Simulation summary

CH3NC(CH3)(O)NCH3* → CH3NC(CH3)O* + CH3N* on Ru(10-11) | rev-vdW-DF2 (remark: this method missed its lab check) | energy barrier for the surface reaction from the adsorbed initial state 0.52 eV